Relaxed structures from a DFT study of these cases:
- MoO2Cl2 adsorbed on a full inhibitor layer of butanethiol (bound by BuSH → C4H9S* + ½ H2; 5.7 per nm²) on Ru(0001), with a quarter layer of O in hcp hollows (2×2)
- the reaction MoO2Cl2 → MoO2Cl* + Cl* at a full inhibitor layer of butanethiol (bound by BuSH → C4H9S* + ½ H2; 5.7 per nm²) on Ru(0001), with a quarter layer of O in hcp hollows (2×2)
- the reaction [C4H9S]* + MoO2Cl2 → Cl* + [C4H9S]MoO2Cl at a full inhibitor layer of butanethiol (bound by BuSH → C4H9S* + ½ H2; 5.7 per nm²) on Ru(0001), with a quarter layer of O in hcp hollows (2×2)
- MoO2Cl2 adsorbed on a full inhibitor layer of butanethiol (bound by BuSH → C4H9S* + ½ H2; 5.7 per nm²), less one molecule per cell, on Ru(0001), with a quarter layer of O in hcp hollows (2×2)
- the reaction [C4H9S]* + MoO2Cl2 → Cl* + [C4H9S]MoO2Cl at a full inhibitor layer of butanethiol (bound by BuSH → C4H9S* + ½ H2; 5.7 per nm²), less one molecule per cell, on Ru(0001), with a quarter layer of O in hcp hollows (2×2)

They can include metastable forms and reference structures, such as a clean host or a free molecule. Learned potentials proposed many of the starting structures, and made any amorphous part.

A slab (C40Cl2H90MoO9Ru112S10), relaxed in r2SCAN+rVV10 with the first 56 atoms held:
264
Lattice="14.2712 0 0 -7.1356 12.3592 0 0 0 30" pbc="T T F"
Ru 4.077 0.589 6
Ru 11.213 0.589 6
Ru -0.51 1.471 6
Ru 6.626 1.471 6
Ru 2.039 2.354 6
Ru 9.174 2.354 6
Ru 4.587 3.237 6
Ru 11.723 3.237 6
Ru 0 4.12 6
Ru 7.136 4.12 6
Ru 2.548 5.003 6
Ru 9.684 5.003 6
Ru -2.039 5.885 6
Ru 5.097 5.885 6
Ru 0.51 6.768 6
Ru 7.645 6.768 6
Ru -4.078 7.651 6
Ru 3.058 7.651 6
Ru -1.529 8.534 6
Ru 5.607 8.534 6
Ru 1.019 9.417 6
Ru 8.155 9.417 6
Ru -3.568 10.299 6
Ru 3.568 10.299 6
Ru -1.019 11.182 6
Ru 6.116 11.182 6
Ru -5.606 12.065 6
Ru 1.529 12.065 6
Ru 5.606 0.294 8.126
Ru 12.742 0.294 8.126
Ru 1.019 1.177 8.126
Ru 8.155 1.177 8.126
Ru 3.568 2.06 8.126
Ru 10.703 2.06 8.126
Ru -1.019 2.943 8.126
Ru 6.116 2.943 8.126
Ru 1.529 3.826 8.126
Ru 8.665 3.826 8.126
Ru 4.078 4.708 8.126
Ru 11.213 4.708 8.126
Ru -0.51 5.591 8.126
Ru 6.626 5.591 8.126
Ru 2.039 6.474 8.126
Ru 9.174 6.474 8.126
Ru -2.549 7.357 8.126
Ru 4.587 7.357 8.126
Ru 0 8.239 8.126
Ru 7.136 8.239 8.126
Ru -4.587 9.122 8.126
Ru 2.548 9.122 8.126
Ru -2.039 10.005 8.126
Ru 5.097 10.005 8.126
Ru 0.51 10.888 8.126
Ru 7.645 10.888 8.126
Ru -4.077 11.771 8.126
Ru 3.058 11.771 8.126
Ru 6.64 1.459 10.245
Ru 9.17 2.346 10.244
Ru 11.739 3.209 10.225
Ru -0.023 4.132 10.205
Ru 9.665 5.018 10.242
Ru -2.03 5.925 10.216
Ru 5.118 5.869 10.227
Ru 0.5 6.795 10.243
Ru -1.503 8.531 10.247
Ru -1.005 11.19 10.232
Ru 6.12 11.188 10.224
Ru 4.083 0.591 10.257
Ru 11.231 0.587 10.258
Ru -0.528 1.482 10.262
Ru 2.033 2.364 10.252
Ru 4.573 3.25 10.252
Ru 7.149 4.136 10.251
Ru 2.558 4.992 10.253
Ru 7.671 6.737 10.258
Ru -4.083 7.636 10.26
Ru 3.076 7.655 10.252
Ru 5.603 8.535 10.257
Ru 1.02 9.393 10.289
Ru 8.158 9.428 10.253
Ru -3.576 10.326 10.251
Ru 3.587 10.29 10.258
Ru -5.591 12.044 10.283
Ru 1.532 12.071 10.257
Ru 11.216 4.704 12.246
Ru 5.644 0.283 12.293
Ru 8.104 1.115 12.345
Ru 1.014 1.191 12.325
Ru 3.542 2.091 12.318
Ru 10.771 2.051 12.307
Ru 6.126 2.922 12.335
Ru 1.579 3.818 12.349
Ru 8.62 3.856 12.32
Ru -0.585 5.669 12.289
Ru 2.002 6.489 12.3
Ru -2.448 7.317 12.333
Ru 7.189 8.178 12.312
Ru 2.641 9.13 12.347
Ru -4.581 9.168 12.315
Ru 5.077 9.918 12.341
Ru -2.015 10.003 12.297
Ru 0.491 10.967 12.325
Ru 12.705 0.353 12.39
Ru -1.083 2.898 12.378
Ru 4.011 4.667 12.378
Ru 6.71 5.506 12.354
Ru 4.594 7.392 12.373
Ru 7.736 10.847 12.387
Ru -4.11 11.731 12.44
Ru 3.072 11.801 12.373
Ru 9.141 6.336 12.695
Ru -0.055 8.174 12.698
O 9.198 2.336 13.469
O -0.061 4.207 13.459
O 5.12 5.833 13.478
O -3.986 7.743 13.504
O 1.135 9.556 13.528
O 6.117 11.126 13.476
O 4.16 0.679 13.747
S -0.48 1.521 14.17
S 2.965 3.607 14.155
S 4.241 8.781 14.203
S 10.332 4.902 14.34
S 0.923 6.745 14.322
S 7.573 7.06 14.329
S -1.621 8.953 14.315
S -5.152 10.722 14.259
Cl 0.068 12.345 14.353
S 5.932 2.944 14.724
S 3.056 11.587 14.657
H 7.936 4.107 15.294
H -1.82 5.453 15.327
H 10.29 1.54 15.406
H -0.325 3.535 15.442
H -2.938 6.804 15.504
H 6.229 8.863 15.524
H 5.368 10.418 15.485
H 7.429 11.816 15.515
Mo 4.671 0.773 15.634
H 1.604 4.925 15.573
C -2.848 5.721 15.59
H 9.544 7.595 15.647
H 1.789 8.628 15.6
C 5.261 9.344 15.645
H 1.858 0.274 15.672
C -0.781 2.571 15.672
H 12.406 2.699 15.712
H 2.772 7.178 15.724
H 8.307 8.83 15.746
C -5.781 11.671 15.721
C 10.656 0.578 15.777
H 11.751 0.608 15.799
H 8.011 2.423 15.815
C 7.373 3.309 15.782
C 2.367 4.179 15.794
C 1.748 7.549 15.757
C 8.476 7.757 15.781
H -0.837 10.657 15.833
O -2.867 11.487 15.845
C -0.89 9.579 15.885
H 0.119 9.199 15.973
H 1.889 3.284 16.185
O 3.438 1.638 16.42
H 4.381 4.099 16.512
H 3.691 5.697 16.577
C 3.463 4.639 16.738
H -2.842 9.351 16.734
H 0.854 1.78 16.808
C -0.215 1.962 16.935
H 11.032 4.083 16.922
C 11.002 5.179 16.949
H 3.557 9.379 16.933
H -4.763 10.188 16.908
H 8.051 6.048 16.994
C 1.035 7.128 17.033
H -0.02 7.39 16.971
C 4.591 9.025 16.963
C -1.809 9.118 17.005
C -5.54 10.942 17.041
H 9.008 0.373 17.143
H 13.6 0.985 17.136
H 9.953 5.437 17.112
H 1.056 6.039 17.116
C 7.932 7.131 17.051
H 6.852 7.306 17.122
H 4.554 7.94 17.115
H -1.753 8.032 17.087
C 10.095 0.246 17.157
C 6.904 3.713 17.181
H 6.589 4.76 17.178
H 7.813 10.407 17.292
Cl 6.286 0.686 17.365
H 6.021 3.135 17.45
H 3.133 11.544 17.371
H 0.061 3.85 17.903
H 5.381 10.764 17.949
H 10.588 2.142 18.049
H 8.439 2.49 18.007
H -1.387 5.46 17.961
H 1.632 0.495 18.062
C -0.443 2.9 18.113
C -2.445 5.682 18.127
C 5.311 9.684 18.137
H -1.509 3.128 18.172
C 7.971 3.448 18.242
H 8.767 4.194 18.179
C 3.071 4.382 18.193
H -2.52 6.768 18.177
H 1.604 8.824 18.228
H 6.339 9.315 18.189
H -1.588 10.855 18.222
C -5.142 11.841 18.223
H 11.789 0.893 18.313
C 10.71 1.077 18.276
H 3.006 3.298 18.337
H 9.69 7.421 18.257
C 1.636 7.73 18.296
C 8.622 7.655 18.306
H 8.559 8.743 18.327
C -1.489 9.776 18.342
H -4.052 11.922 18.259
H 2.072 4.78 18.389
H 2.693 7.462 18.358
H -0.442 9.599 18.608
H 4.173 6.055 19.032
H 5.041 4.525 19.068
C 4.059 4.978 19.184
H -3.45 9.467 19.194
C 0.033 2.353 19.45
H 1.113 2.19 19.454
H 11.354 4.015 19.455
C -2.909 5.108 19.461
H -0.144 7.519 19.519
C -2.404 9.312 19.468
C 4.62 9.435 19.47
H 3.591 9.802 19.455
H 7.495 11.304 19.544
C 10.095 0.764 19.633
H 9.012 0.908 19.616
H 8.115 6.008 19.621
C 8.021 7.093 19.585
C 0.917 7.264 19.555
C -5.683 11.338 19.557
H -0.447 1.398 19.679
C 7.428 3.384 19.664
H 10.348 5.438 19.694
H 0.991 6.179 19.671
H 6.955 7.332 19.655
H -2.281 8.251 19.698
H 4.583 8.367 19.701
H 6.695 2.578 19.755
H -5.328 10.334 19.795
H 3.148 12.083 19.912
H 6.938 4.312 19.961
H 3.736 4.82 20.216
H -0.202 3.047 20.259
H -2.259 5.432 20.277
H 5.145 9.933 20.287
H 10.508 1.399 20.42
H 8.23 3.194 20.381
H -2.215 9.872 20.386
H -5.379 11.994 20.375
H 8.514 7.502 20.47
H 1.342 7.723 20.45

A slab (C40Cl2H90MoO9Ru112S10), relaxed in r2SCAN+rVV10 with the first 56 atoms held:
264
Lattice="14.2712 0 0 -7.1356 12.3592 0 0 0 30" pbc="T T F"
Ru 4.077 0.589 6
Ru 11.213 0.589 6
Ru -0.51 1.471 6
Ru 6.626 1.471 6
Ru 2.039 2.354 6
Ru 9.174 2.354 6
Ru 4.587 3.237 6
Ru 11.723 3.237 6
Ru 0 4.12 6
Ru 7.136 4.12 6
Ru 2.548 5.003 6
Ru 9.684 5.003 6
Ru -2.039 5.885 6
Ru 5.097 5.885 6
Ru 0.51 6.768 6
Ru 7.645 6.768 6
Ru -4.078 7.651 6
Ru 3.058 7.651 6
Ru -1.529 8.534 6
Ru 5.607 8.534 6
Ru 1.019 9.417 6
Ru 8.155 9.417 6
Ru -3.568 10.299 6
Ru 3.568 10.299 6
Ru -1.019 11.182 6
Ru 6.116 11.182 6
Ru -5.606 12.065 6
Ru 1.529 12.065 6
Ru 5.606 0.294 8.126
Ru 12.742 0.294 8.126
Ru 1.019 1.177 8.126
Ru 8.155 1.177 8.126
Ru 3.568 2.06 8.126
Ru 10.703 2.06 8.126
Ru -1.019 2.943 8.126
Ru 6.116 2.943 8.126
Ru 1.529 3.826 8.126
Ru 8.665 3.826 8.126
Ru 4.078 4.708 8.126
Ru 11.213 4.708 8.126
Ru -0.51 5.591 8.126
Ru 6.626 5.591 8.126
Ru 2.039 6.474 8.126
Ru 9.174 6.474 8.126
Ru -2.549 7.357 8.126
Ru 4.587 7.357 8.126
Ru 0 8.239 8.126
Ru 7.136 8.239 8.126
Ru -4.587 9.122 8.126
Ru 2.548 9.122 8.126
Ru -2.039 10.005 8.126
Ru 5.097 10.005 8.126
Ru 0.51 10.888 8.126
Ru 7.645 10.888 8.126
Ru -4.077 11.771 8.126
Ru 3.058 11.771 8.126
Ru -0.531 1.49 10.244
Ru 6.63 1.462 10.237
Ru 2.044 2.374 10.248
Ru 11.72 3.199 10.248
Ru -0.027 4.133 10.2
Ru 7.138 4.144 10.242
Ru 2.554 4.995 10.244
Ru 9.665 5.019 10.236
Ru -2.029 5.924 10.217
Ru 5.11 5.878 10.239
Ru 0.498 6.797 10.243
Ru -1.502 8.527 10.249
Ru 8.161 9.426 10.249
Ru -3.571 10.323 10.247
Ru -1.003 11.185 10.232
Ru 6.121 11.185 10.216
Ru 1.52 12.073 10.249
Ru 4.085 0.592 10.26
Ru 11.223 0.607 10.276
Ru 9.177 2.352 10.253
Ru 4.568 3.251 10.258
Ru 7.673 6.742 10.262
Ru -4.079 7.635 10.26
Ru 3.074 7.667 10.259
Ru 5.604 8.537 10.261
Ru 1.019 9.392 10.283
Ru 3.59 10.278 10.251
Ru -5.584 12.042 10.271
Ru 11.209 4.694 12.247
Ru 5.645 0.277 12.279
Ru 8.082 1.123 12.326
Ru 1.044 1.189 12.292
Ru 6.116 2.933 12.333
Ru 1.568 3.831 12.331
Ru 8.592 3.886 12.299
Ru -0.582 5.653 12.289
Ru 2.002 6.486 12.298
Ru -2.434 7.308 12.34
Ru 7.195 8.188 12.321
Ru -4.57 9.166 12.312
Ru 5.077 9.93 12.34
Ru -2.007 9.993 12.3
Ru 0.499 10.965 12.328
Ru 3.058 11.775 12.305
Ru 12.769 0.338 12.369
Ru 3.529 2.124 12.369
Ru -1.067 2.903 12.372
Ru 4.01 4.698 12.371
Ru 6.707 5.522 12.351
Ru 4.59 7.415 12.386
Ru 2.638 9.15 12.359
Ru 7.748 10.842 12.37
Ru -4.104 11.725 12.417
Ru 10.76 1.992 12.472
Ru 9.124 6.337 12.693
Ru -0.035 8.163 12.716
O 9.065 2.411 13.463
O -0.066 4.202 13.484
O 5.124 5.856 13.482
O -3.98 7.735 13.492
O 6.148 11.103 13.473
O 1.144 9.567 13.555
O 4.176 0.677 13.721
S -0.436 1.522 14.119
S 2.933 3.603 14.141
S 4.225 8.852 14.229
S -5.147 10.731 14.247
S 10.84 0.37 14.341
S 10.344 4.867 14.341
S 0.958 6.705 14.345
S -1.608 8.924 14.313
S 7.587 7.102 14.382
Cl 0.09 12.299 14.351
S 5.867 2.929 14.726
H 7.658 4.397 15.27
H -1.764 5.309 15.285
H 12.091 2.52 15.384
H 6.256 9.317 15.427
H 8.886 1.286 15.486
H 1.241 4.517 15.529
H -2.812 6.707 15.513
H 7.324 11.583 15.548
H 1.61 0.294 15.603
Mo 4.711 0.729 15.607
C -1.131 2.349 15.63
C -2.773 5.617 15.575
H 8.978 8.706 15.553
C 5.21 9.549 15.641
H 5.07 10.63 15.551
H -0.628 3.316 15.676
C 2.031 3.791 15.735
H 2.862 7.003 15.723
H 9.588 7.074 15.682
H 1.94 8.502 15.672
O -2.64 11.403 15.732
C -5.868 11.625 15.701
C 9.837 0.873 15.798
C 7.186 3.574 15.811
C 1.854 7.421 15.791
C 8.689 7.675 15.754
H -0.665 10.552 15.834
H 1.591 2.802 15.871
H 0.186 9.019 15.902
C -0.793 9.478 15.866
H 7.934 2.796 15.958
H 10.425 1.685 16.24
O 3.375 1.395 16.416
H 1.645 11.511 16.538
H 3.388 11.405 16.724
H 12.856 0.55 16.772
H 3.878 3.632 16.803
H -2.709 9.381 16.827
C 2.538 12.092 16.793
C 13.355 1.522 16.879
H 11.069 3.973 16.88
C 2.927 4.148 16.903
C 11.074 5.066 16.928
H 3.152 5.218 16.904
H 0.149 1.32 16.988
H 6.138 5.009 17.038
H 4.961 7.932 17.033
C 4.73 9.002 16.968
C -1.685 9.051 17.019
H 3.643 9.088 17.025
H -4.342 10.829 16.972
C -5.419 11.002 17.01
C 6.605 4.023 17.148
H 10.031 5.343 17.105
H 1.065 5.912 17.097
C 1.156 6.999 17.076
H 0.133 7.374 17.089
C 8.041 7.494 17.113
H -1.717 7.961 17.056
H 8.368 10.033 17.124
H 7.64 6.481 17.199
H 7.188 8.165 17.226
Cl 6.28 0.815 17.39
H 5.811 3.338 17.444
H -1.304 5.204 17.95
H 1.728 0.529 18.026
H 11.777 2.414 18.023
H 6.42 9.829 18.042
C 12.851 2.239 18.126
H 8.366 4.828 18.129
C -2.34 5.524 18.102
H -2.308 6.613 18.12
H 9.877 7.036 18.126
H -4.765 8.727 18.102
C 9.577 0.259 18.224
H 2.045 2.662 18.159
H 8.214 3.092 18.216
H -0.953 3.226 18.172
C 2.277 3.73 18.221
C 9.054 7.743 18.231
C 5.335 9.743 18.161
H 4.958 10.772 18.172
C -5.741 11.867 18.225
H 8.849 1.074 18.256
C 7.64 4.023 18.271
H 2.91 7.093 18.325
C 1.881 7.469 18.333
H 1.958 8.562 18.314
C -1.201 9.616 18.349
H -1.241 10.707 18.296
H 1.318 4.246 18.351
H -6.823 11.901 18.37
H 10.543 0.692 18.505
H -0.146 9.357 18.488
H 1.036 11.182 19.01
H 2.726 10.699 19.186
C 2.04 11.549 19.225
H 4.09 3.379 19.332
H 12.713 0.489 19.416
C 13.119 1.505 19.433
C 3.184 3.98 19.416
C -2.868 5.035 19.445
H -3.063 9.39 19.439
H -3.979 11.427 19.396
H 11.281 3.951 19.464
H 3.486 5.029 19.477
H 5.405 8.032 19.487
C -2.01 9.129 19.545
C 5.021 9.055 19.483
C -5.066 11.381 19.498
H -0.083 1.431 19.634
C 6.999 4.136 19.647
C 1.182 7.035 19.614
C 8.463 7.63 19.628
H 6.35 5.014 19.713
H 10.425 5.474 19.659
H 1.126 5.948 19.688
H 0.162 7.423 19.654
H -1.957 8.043 19.661
H 3.945 8.998 19.656
H -5.34 10.351 19.736
H 8.028 6.643 19.796
H 7.674 8.368 19.786
H 6.384 3.257 19.852
H 2.046 11.933 20.247
H 12.657 2.031 20.27
H -2.195 5.312 20.26
H 5.468 9.585 20.326
H 2.692 3.719 20.355
H 7.749 4.212 20.437
H 9.227 7.794 20.392
H -5.345 12.002 20.352
H 1.711 7.399 20.498
H -1.649 9.577 20.474

A slab (C40H90O7Ru112S10), relaxed in r2SCAN+rVV10 with the first 56 atoms held:
259
Lattice="14.2712 0 0 -7.1356 12.3592 0 0 0 27.5" pbc="T T F"
Ru 4.077 0.589 6
Ru 11.213 0.589 6
Ru -0.51 1.471 6
Ru 6.626 1.471 6
Ru 2.039 2.354 6
Ru 9.174 2.354 6
Ru 4.587 3.237 6
Ru 11.723 3.237 6
Ru 0 4.12 6
Ru 7.136 4.12 6
Ru 2.548 5.003 6
Ru 9.684 5.003 6
Ru -2.039 5.885 6
Ru 5.097 5.885 6
Ru 0.51 6.768 6
Ru 7.645 6.768 6
Ru -4.078 7.651 6
Ru 3.058 7.651 6
Ru -1.529 8.534 6
Ru 5.607 8.534 6
Ru 1.019 9.417 6
Ru 8.155 9.417 6
Ru -3.568 10.299 6
Ru 3.568 10.299 6
Ru -1.019 11.182 6
Ru 6.116 11.182 6
Ru -5.606 12.065 6
Ru 1.529 12.065 6
Ru 5.606 0.294 8.126
Ru 12.742 0.294 8.126
Ru 1.019 1.177 8.126
Ru 8.155 1.177 8.126
Ru 3.568 2.06 8.126
Ru 10.703 2.06 8.126
Ru -1.019 2.943 8.126
Ru 6.116 2.943 8.126
Ru 1.529 3.826 8.126
Ru 8.665 3.826 8.126
Ru 4.078 4.708 8.126
Ru 11.213 4.708 8.126
Ru -0.51 5.591 8.126
Ru 6.626 5.591 8.126
Ru 2.039 6.474 8.126
Ru 9.174 6.474 8.126
Ru -2.549 7.357 8.126
Ru 4.587 7.357 8.126
Ru 0 8.239 8.126
Ru 7.136 8.239 8.126
Ru -4.587 9.122 8.126
Ru 2.548 9.122 8.126
Ru -2.039 10.005 8.126
Ru 5.097 10.005 8.126
Ru 0.51 10.888 8.126
Ru 7.645 10.888 8.126
Ru -4.077 11.771 8.126
Ru 3.058 11.771 8.126
Ru 4.087 0.587 10.225
Ru -0.534 1.49 10.247
Ru 6.643 1.453 10.247
Ru 9.178 2.344 10.239
Ru -0.011 4.136 10.217
Ru 7.148 4.153 10.231
Ru 9.674 5.031 10.239
Ru -2.021 5.917 10.223
Ru 5.106 5.876 10.242
Ru -4.08 7.627 10.238
Ru -1.493 8.52 10.242
Ru 8.155 9.429 10.239
Ru -3.573 10.317 10.228
Ru 3.584 10.281 10.242
Ru -0.993 11.199 10.229
Ru 6.126 11.181 10.216
Ru 11.218 0.607 10.268
Ru 2.043 2.371 10.274
Ru 4.551 3.247 10.252
Ru 11.723 3.205 10.264
Ru 2.556 4.992 10.267
Ru 7.674 6.746 10.258
Ru 0.502 6.798 10.257
Ru 3.068 7.665 10.267
Ru 5.599 8.532 10.259
Ru 1.01 9.406 10.263
Ru -5.587 12.036 10.284
Ru 1.51 12.091 10.253
Ru 5.654 0.233 12.313
Ru 1.02 1.179 12.301
Ru 6.113 2.931 12.265
Ru 8.602 3.901 12.292
Ru 11.198 4.706 12.275
Ru 6.716 5.517 12.346
Ru -0.58 5.675 12.314
Ru 1.993 6.501 12.324
Ru -2.44 7.31 12.326
Ru 7.189 8.187 12.316
Ru -4.556 9.126 12.27
Ru 5.068 9.938 12.325
Ru -2.007 9.984 12.27
Ru 0.485 11.009 12.333
Ru 3.032 11.788 12.292
Ru 12.758 0.34 12.358
Ru 10.772 2.001 12.449
Ru 3.525 2.082 12.383
Ru -1.059 2.914 12.378
Ru 1.608 3.825 12.369
Ru 4.029 4.685 12.387
Ru 4.589 7.414 12.393
Ru 2.617 9.177 12.366
Ru 7.758 10.833 12.395
Ru -4.105 11.674 12.385
Ru 8.02 1.142 12.479
Ru 9.138 6.368 12.751
Ru -0.052 8.214 12.773
O 4.114 0.525 13.505
O 9.16 2.46 13.475
O -0.033 4.214 13.493
O 5.146 5.851 13.495
O -3.932 7.767 13.545
O 6.132 11.111 13.464
O 1.135 9.669 13.598
S -0.53 1.526 14.139
S 3.076 3.504 14.213
S 4.212 8.854 14.209
S 6.5 1.943 14.319
S -5.09 10.769 14.286
S 10.727 0.269 14.363
S 10.32 4.938 14.392
S 0.957 6.77 14.384
S 7.577 7.168 14.387
S -1.624 9.103 14.355
H 2.008 0.637 15.214
H -1.785 5.564 15.196
H 6.286 9.456 15.234
H 8.449 0.21 15.254
H 6.716 4.118 15.295
H 11.922 2.372 15.421
H 8.246 3.24 15.415
C 7.166 3.152 15.544
H -2.934 6.86 15.504
H 9.559 7.979 15.544
H 5.014 10.649 15.521
H -1.082 11.178 15.484
H 1.369 4.516 15.553
C -2.795 5.779 15.558
H 1.921 8.668 15.565
C 5.252 9.582 15.552
C -5.361 12.011 15.62
C 9.43 0.473 15.653
C -1.284 2.288 15.652
H 1.405 2.751 15.723
H -0.856 3.292 15.713
C 2.021 3.654 15.722
H 0.186 9.962 15.744
C -0.894 10.123 15.707
H 2.83 7.164 15.765
C 1.829 7.603 15.779
C 8.499 7.934 15.795
H -6.429 11.959 15.842
H 9.423 1.537 15.91
H 8.144 8.962 15.881
H 2.515 10.923 16.619
H -3.462 11.889 16.605
H 12.961 0.413 16.689
C -4.515 11.694 16.84
C 13.261 1.449 16.882
C 6.776 2.687 16.936
H 11.176 4.137 16.921
H 3.518 4.648 16.904
H 8.466 6.094 16.893
H 5.148 7.887 16.869
C 4.955 8.966 16.895
H -2.68 9.855 16.861
C 2.673 11.982 16.859
H 5.685 2.622 17.006
C 2.865 3.77 16.975
C -3.013 5.228 16.961
H -1.559 8.542 16.978
C -1.615 9.635 16.956
H 0.065 1.432 17.074
H 7.152 1.673 17.098
H 3.526 2.9 17.052
H 0.773 6.282 17.093
C 8.222 7.148 17.061
C 1.131 7.314 17.096
H 3.895 9.088 17.122
H -4.599 10.629 17.087
H 3.744 12.094 17.066
H 0.24 7.938 17.187
H 7.149 7.169 17.286
H 10.306 5.584 17.357
H -0.978 5.069 17.624
H 2.176 1.221 17.749
H -1.642 6.673 17.776
H 6.843 9.535 17.759
H 8.388 3.696 17.943
H 6.898 4.616 17.878
C -1.884 5.615 17.912
H 0.823 12.218 17.93
C 2.185 0.168 18.041
H 11.46 1.927 17.961
C 7.298 3.608 18.033
H -4.196 7.65 18.042
C 5.778 9.624 17.997
H 5.559 10.698 18.006
C 9.027 0 18.113
C 12.544 1.977 18.119
H -1.483 3.034 18.24
C 2.004 3.866 18.233
H 1.385 4.764 18.18
H 2.923 6.895 18.211
H 9.165 1.07 18.306
H 1.301 3.025 18.265
C 2.036 7.534 18.304
C 9.001 7.681 18.261
H 2.409 8.562 18.291
H -0.013 10.018 18.342
C -1.096 10.179 18.278
H -1.247 11.263 18.321
H -5.985 12.268 18.291
H 8.76 8.74 18.414
H 4.101 0.26 19.055
H 2.162 10.489 19.182
H 12.749 0.155 19.289
C 2.314 11.56 19.337
C -4.073 12.354 19.27
C 12.926 1.229 19.39
C 6.927 3.115 19.426
C -2.217 5.365 19.377
H 8.958 5.844 19.414
H 5.637 7.942 19.353
C 5.492 9.025 19.367
H -2.873 9.616 19.38
H 5.842 3.045 19.536
C 2.84 3.889 19.505
H 11.674 4.353 19.537
H 3.539 4.729 19.498
C 8.701 6.9 19.534
H -1.583 8.43 19.464
C -1.79 9.503 19.455
H -0.286 1.366 19.62
H 7.342 2.121 19.614
H 3.426 2.972 19.601
C 1.346 7.281 19.637
H -4.087 11.322 19.622
H 3.373 11.713 19.559
H -2.986 6.057 19.722
H 0.928 6.274 19.687
H 4.458 9.213 19.668
H 7.638 6.95 19.779
H 0.528 7.986 19.794
H -1.341 5.498 20.016
H 2.72 0.628 20.091
H 6.147 9.441 20.136
H 12.35 1.581 20.248
H 7.295 3.787 20.203
H 1.741 11.848 20.222
H 2.214 3.983 20.395
H 9.259 7.288 20.389
H -1.472 9.917 20.414
H 2.044 7.392 20.47
